Computed values

Q: What does r2SCAN give for the (100) face of TaRu2Ge (tantalum ruthenium germanide) (I4/mmm) (8.3 Å film)?
A: The ⟨d_NN⟩ is 2.613 angstrom, the separation of the film's two opposite outermost atomic planes is 6.562 angstrom and the min. internuclear distance is 2.579 angstrom.

Task: estimate the r2SCAN result for the (010) surface of RuRhPtAl3 (Amm2) (6.2 Å film).
Answer: ⟨d_NN⟩ 2.561 angstrom, separation of the film's two opposite outermost atomic planes 4.337 angstrom and min. internuclear distance 2.528 angstrom

Task: estimate the r2SCAN result for the (100) face of Hf3Si2 (hafnium silicide) (P4/mbm) (10.5 Å film).
Answer: ⟨d_NN⟩ 2.607 angstrom, separation of the film's two opposite outermost atomic planes 9.157 angstrom and min. internuclear distance 2.407 angstrom

Task: estimate the PBEsol result for a (001) film of Au2Ag3Zn6 (about 10 Å thick (on the ordered crystal's own axes), with Pt for the outermost Au).
Answer: ⟨d_NN⟩ 2.535 angstrom, thickness between the outermost atoms 7.740 angstrom and distance from a substituent to the closest unsubstituted atom of the slab 2.431 angstrom